DFT results

fourth first-order saddle point for rupture of the Ta-O bond of the TaO(OH)2-OTaO(OH)2 cluster (a model of Ta2O5) by H3PO4 in aqueous solution, 6 further explicit waters, etchant at 1 mol/L, a path on which the metal first binds the new group; at this point: Ta-O breaks by ωB97M-V/SMD//B3LYP-D4 -> Ta-O Wiberg bond order (bond to the leaving group) 0.09, intrinsic atomic orbital charge on the central Ta 2.02 e, intrinsic atomic orbital charge on the leaving O -0.70 e
the second intermediate in the aqueous cleavage of the Ta-O bond of TaO(OH)2-OTaO(OH)2 (a cluster model of Ta2O5) by HF2⁻, 6 further explicit waters, etchant at 1 mol/L, a path on which the metal first binds the new group; at this point: with the bond whole and a new group other than water on the metal by ωB97M-V/SMD//B3LYP-D4 -> Ta-O Wiberg bond order (bond to the leaving group) 1.13, intrinsic atomic orbital charge on the central Ta 2.03 e, intrinsic atomic orbital charge on the leaving O -0.79 e